Calculated properties

B3LYP gives triclinic Mg1 N8 Si4 Zn3 in P1, triclinic (remark: doubtful: it includes the strain energy of another functional's geometry) a ZnSiN2–MgSiN2 mixing energy (Pna21 endmembers as reference) of -2.764 meV per atom. DFT-r2SCAN predicts that the tetragonal ordered Ta0.5Nb0.5C(110) surface in P4/mmm, tetragonal (8.9 Å slab) (remark: doubtful) has a DOS within ~0.2 eV of EF of 0.388 states/eV per atom. DFT-r2SCAN gives Vac_O[0] (4-fold site) in monoclinic Ag4 Cd1 O4 Sr1 in C2, monoclinic (30-atom supercell, elemental reference states) (remark: doubtful: it includes the strain energy of another functional's geometry) a formation energy of 2.38 eV. DFT-PBE gives In_Ga (site 1 of 6) in trigonal ordered GaP0.5As0.5 in P3m1, trigonal (sublattice concentration 1/18) a theoretical largest Eg near the Fermi energy of 0.644 eV and a theoretical HOMO-LUMO gap of 0.644 eV. In the lab, undoped GaP0.5As0.5 (alloy, F-43m) shows a band gap of 2.05 eV. DFT-r2SCAN predicts that a neutral Sc vacancy (site 1 of 2) in Sc2AlN3 in P21/m (24-atom cell, from the pure elements) has a formation energy of 9.93 eV. DFT-PBEsol gives a 2D form of Br3 Cl3 Cr1 Ti1 (remark: doubtful) an electron affinity (EA) of 5.00 eV. DFT-PBEsol gives Pb_Al in hexagonal Al1 C2 Nb4 Ti1 in P-6m2, hexagonal (sublattice concentration 1/4) (remark: doubtful: the cells may differ in a second way, such as a distortion that only some of them made, so their differences needn't come from the stated change) a substitutional energy of 1.02 eV. DFT-PBEsol gives a 2D form of Pt1 S1 Se2 Sn1 Te1 (remark: doubtful) an electron affinity (EA) of 4.44 eV.